## diamond cubic Si (Fd-3m), vacancy of Si next to a vacancy of Si, charge +1, spin 1/2, about C2h symmetry, nucleus: Si with 4 Si at 2.35 to 2.37 Å, 5.91 Å from the atom with the most spin, mean of 4 alike
HSE results
remark: the ground state is unsure; not the lowest state that a search found
Voronoi atomic spin population ρ: 0.009 electrons
net s-electron spin within the atom's projector augmented-wave sphere: 0.001 electrons
p-projected spin magnetization within the atom's PAW sphere: 0.003 electrons

## m-HfO₂, Ruᵢ, charge +2, spin 1, about Ci symmetry, nucleus: Hf with 7 O at 2.03 to 2.23 Å, 3.8 Å from the atom with the most spin, mean of 2 alike
r²SCAN on HSE06 geometries results
remark: the ground state is unsure
Voronoi atomic spin population ρ: 0.004 electrons

## 4H-SiC (#186), Si_C, 4H polytype, charge +1, spin 1/2, on the quasi-cubic site of C, about C1 symmetry, nucleus: Si with 4 Si at 2.16 to 2.22 Å, part of the defect and with the most spin
PBEsol on HSE06 geometries results
Voronoi atomic spin population ρ: 0.196 electrons

## alpha-quartz SiO₂, (V_O + Ge_Si) complex, charge +1, spin 1/2, about C1 symmetry, nucleus: Si with 4 O at 1.61 to 1.62 Å, 3.2 Å from the atom with the most spin
r²SCAN on HSE06 geometries results
remark: this charge is never the stable one
Voronoi atomic spin population ρ: 0.008 electrons

## zinc-blende Si₀.₅Ge₀.₅, Cᵢ, an ordered alloy, charge +1, spin 1/2, about C2v symmetry, nucleus: Si with 4 Ge at 2.33 to 2.41 Å, 3.49 Å from the atom with the most spin, mean of 2 alike
PBEsol on HSE06 geometries results
remark: sensitive to the k-mesh
Voronoi atomic spin population ρ: 0.013 electrons

## β-Si3N4 (P63/m), Ga on Si's site, charge 0, spin 1/2, about Cs symmetry, nucleus: Si with 4 N at 1.72 to 1.77 Å, 1.77 Å from the atom with the most spin, mean of 2 alike
HSE results
Voronoi atomic spin population ρ: 0.001 electrons
net s-electron spin within the atom's projector augmented-wave sphere: -0.003 electrons
p-projected spin magnetization within the atom's PAW sphere: -0.007 electrons
atomic d spin population ρ_d (PAW sphere): 0.005 electrons

## tetragonal rutile SnO₂, Al_Sn, charge 0, spin 1/2, about C2v symmetry, nucleus: Sn with 6 O at 2.07 to 2.10 Å, 3.67 Å from the atom with the most spin, mean of 2 alike
DD-PBE0 on HSE06 geometries results
Voronoi atomic spin population ρ: -0.001 electrons

## hexagonal GaN, Co_Ga, charge 0, spin 2, about Cs symmetry, nucleus: Co with 4 N at 1.94 to 1.96 Å, part of the defect and with the most spin
r²SCAN on HSE06 geometries results
Voronoi atomic spin population ρ: 2.891 electrons

## indium gallium zinc oxide InGaZnO₄ (#10), Mn_Ga, Ga and Zn ordered in rows, charge 0, spin 2, about Cs symmetry, nucleus: In with 6 O at 2.14 to 2.25 Å, 3.63 Å from the atom with the most spin, mean of 2 alike
DD-PBE0 on HSE06 geometries results
Voronoi atomic spin population ρ: 0.003 electrons

## HfZrO4 (Pc), F on O's site next to a vacancy of O, polar orthorhombic phase, Hf and Zr in alternate (001) planes, charge 0, spin 1/2, on the O site with 2 Hf and 1 Zr at a mean 2.11 Å and the O site with 2 Hf and 2 Zr at a mean 2.19 Å, about C1 symmetry, nucleus: Zr with 6 O at 2.07 to 2.25 Å, with the most spin
DD-PBE0 on HSE06 geometries results
Voronoi atomic spin population ρ: 0.202 electrons

## sinoite (Si₂N₂O), (V_Si + O_N) complex, charge 0, spin 1/2, about C1 symmetry, nucleus: Si with 2 O at 1.66 to 1.78 Å and 3 N at 1.81 to 1.94 Å, part of the defect, 1.93 Å from the atom with the most spin
HSE results
Voronoi atomic spin population ρ: -0.001 electrons
net s-electron spin within the atom's projector augmented-wave sphere: -0.001 electrons
p-projected spin magnetization within the atom's PAW sphere: -0.003 electrons

## zinc-blende GaAs (F-43m), vacancy of Ga, charge -2, spin 1/2, about C3v symmetry, nucleus: Ga with 4 As at 2.43 to 2.48 Å, 4.61 Å from the atom with the most spin, mean of 6 alike
r²SCAN on HSE06 geometries results
remark: sensitive to the k-mesh
Voronoi atomic spin population ρ: 0.000 electrons